Calculated properties

With optB88-vdW//rev-vdW-DF2, we obtain for the reaction Ru(EtCp)(dmpd)(g) + 9 CH3OH(g) → Ru(s) + 9 CO(g) + 14 CH4(g) (dmpd: 2,4-dimethylpentadienyl) (remark: this method missed its lab check, putting depositions too far uphill) an electronic reaction energy of -0.75 eV, a reaction free energy with each gas at 1 bar (200 °C) of -10.84 eV, a reaction free energy with each gas at 1 bar (300 °C) of -12.65 eV and a reaction free energy with each gas at 1 bar (400 °C) of -14.43 eV. With optB88-vdW//rev-vdW-DF2, we obtain for the reaction Ti(N(CH3)2)4(g) + 6 Al(CH3)2Cl(g) + 5/2 H2(g) → Al3Ti(s) + 3 Al(CH3)Cl2(g) + 4 CH3NCH2(g) + 9 CH4(g) (remark: this method missed its lab check, putting depositions too far uphill) an electronic reaction energy of 0.21 eV, a reaction free energy with each gas at 1 bar (200 °C) of -2.92 eV, a reaction free energy with each gas at 1 bar (300 °C) of -3.59 eV and a reaction free energy with each gas at 1 bar (400 °C) of -4.23 eV. Calculations on the reaction Co(tmeda)Cl2(g) + chd(g) → Co(s) + tmeda(g) + C6H6(g) + 2 HCl(g) (chd: 1,3-cyclohexadiene, tmeda: tetramethylethylenediamine) with rev-vdW-DF2 (remark: this method missed its lab check, putting depositions too far uphill) yield an electronic reaction energy of 0.41 eV, a reaction free energy with each gas at 1 bar (200 °C) of -1.11 eV, a reaction free energy with each gas at 1 bar (300 °C) of -1.36 eV and a reaction free energy with each gas at 1 bar (400 °C) of -1.62 eV. With optB88-vdW//rev-vdW-DF2, we obtain for the reaction Ti(CH$_{3}$)Cl$_{3}$(g) + 4 SiH$_{2}$Cl$_{2}$(g) → TiSi$_{2}$(cr) + 2 SiCl$_{2}$(g) + CH$_{4}$(g) + 7 HCl(g) (remark: this method missed its lab check, putting depositions too far uphill) an electronic reaction energy of 7.56 eV, a reaction free energy with each gas at 1 bar (200 °C) of 4.47 eV, a reaction free energy with each gas at 1 bar (300 °C) of 3.86 eV and a reaction free energy with each gas at 1 bar (400 °C) of 3.25 eV.